DFT results

LDA on r2SCAN+rVV10 geometries run on Pca2_1 ZrO2 (101) slab in vacuum (8 cation layers), polar axis c, with 1 × (3 O replaced by 2 N) on each face per 37 Å² cell, faces named by its polarization as cut (remark: not checked against measurements; the film left that phase as it relaxed, and what it became depends on the search) finished: excess energy per surface area (mean of both faces, relative to the crystal and free NH3 and H2O at 0 K) = 3.732 J/m², energy relative to the bulk monoclinic (P21/c) phase and free NH3 and H2O at 0 K = 1119.8 meV per cation, energy change from the bare film (per 3 O replaced by 2 N, taking up NH3 and giving off H2O, negative if favorable) = 3.956 eV, vacuum level at the polarization's positive face minus that at its negative face = -0.05 eV
PBEsol on r2SCAN+rVV10 geometries run on a free-standing (101) film of 16 cation layers cut from polar orthorhombic (Pca21) HfO2, polar axis c, bare, faces named by its polarization as cut (remark: not checked against measurements; the film left that phase as it relaxed, and what it became depends on the search; the phase may yet survive in DFT; a lower form may have been missed) finished: excess energy per surface area (mean of both faces, relative to the crystal) = 2.052 J/m², energy relative to the bulk monoclinic (P21/c) phase = 351.4 meV per cation, vacuum level at the polarization's positive face minus that at its negative face = -0.22 eV
LDA on r2SCAN+rVV10 geometries run on Pca2_1 Hf0.5Zr0.5O2 (001) slab in vacuum (6 cation layers), polar axis c, Hf and Zr in alternate planes, at -1.5% biaxial strain, bare, faces named by its polarization as cut (remark: not checked against measurements; the film left that phase as it relaxed, and what it became depends on the search) finished: excess energy per surface area (mean of both faces, relative to the equally strained crystal) = 1.725 J/m², energy relative to the bulk monoclinic (P21/c) phase without strain = 501.8 meV per cation, vacuum level at the polarization's positive face minus that at its negative face = 0.00 eV